Calculated properties

At the DFT (PBEsol) level, BaBiBO$_4$ (space group C2/m, monoclinic) shows a m$_e$* of 0.79 m0. At the HSE06 hybrid DFT level, HfTaNi$_4$Si$_4$ (space group Cmmm, orthorhombic) (pressure: 20 GPa) shows an average volume per atom of 11.9 Å3/atom. According to DFT (PBEsol), Ti$_2$CoPb (space group F$\bar{4}$3m, cubic) (lattice parameters set to Ti$_2$CoAl values) has a net magnetic moment μ of 0.73 Bohr magnetons per atom. According to HSE06 hybrid DFT, WMo$_2$CoRu (space group Fmm2, orthorhombic) has a calculated band gap of 0.00 eV. According to DFT (PBEsol), cubic Sr2TiAlO6 (strontium titanium aluminum oxide) (space group Fm-3m) has a ρ(300 K) of 29.6 μΩ cm. According to HSE06 hybrid DFT, ScPt5Al2 (space group I4/mmm) has a formation energy from the elements of -1.27 eV atom⁻¹. According to DFT (PBEsol), In$_3$Ga$_2$AlN$_6$ (space group P3m1, trigonal) has a Debye temperature (elastic) of 473.3 K. At the r2SCAN meta-GGA level, GeO$_2$ (space group C2/c, monoclinic) shows an average distance from Ge to its 4 nearest neighbors of 1.745 Å. According to DFT-LDA, RhNiAl$_2$ (space group Fm$\bar{3}$m, cubic) has a bulk modulus B of 201 GPa. According to r2SCAN meta-GGA, Cs2K2OIBr (space group I4mm) has a theoretical density of 3.507 g/cm^3, a mean distance to the closest neighbouring atom of 2.974 Å, a unit-cell parameter a of 5.399 Å, a c-axis lattice parameter of 18.41 Å and a mean distance between the potassium site and the 2 closest atoms of 2.700 Å. According to r2SCAN meta-GGA, ZrSnS$_2$Se$_2$ (space group Imm2, orthorhombic) has a reciprocal of the direction-averaged inverse hole effective mass of 0.369 m0. According to DFT (PBEsol), MgSc$_2$Pd$_3$ (space group P4/mmm, tetragonal) has a bulk modulus B of 115 GPa.